Formula & Symmetry & System & Method & Remark & Result \\
\hline
Sc6Hf7Ti3AsTe31 & P3m1 & (0001) surface & the study of adsorption in HSE06+D4 (starting from r2SCAN's structures) & - & HSE06-D4 adsorption energy of COOH -0.88 eV; HSE06-D4 adsorption energy of HCOO -0.71 eV; HSE06-D4 relative adsorption energy ΔΔE_ads(COOH − HCOO) -0.17 eV \\
Hf4AsTe7 & P3m1 & (0001) surface & the study of adsorption in HSE06+D4 (starting from r2SCAN's structures) & - & HSE06-D4 adsorption energy of COOH -0.83 eV; HSE06-D4 adsorption energy of HCOO -0.51 eV; HSE06-D4 relative adsorption energy ΔΔE_ads(COOH − HCOO) -0.32 eV \\
Ni2AlSi & Fm-3m & (110) surface & the study of adsorption in HSE06+D4 (starting from r2SCAN's structures) & - & HSE06-D4 adsorption energy of COOH -1.49 eV; HSE06-D4 adsorption energy of HCOO -2.02 eV; HSE06-D4 relative adsorption energy ΔΔE_ads(COOH − HCOO) 0.53 eV \\
AuGeAsTe & R3m & (01-12) surface & the study of adsorption in HSE06+D4 (starting from r2SCAN+rVV10's structures) & on one of two sides that nearly tie & HSE06-D4 adsorption energy of COOH -1.28 eV \\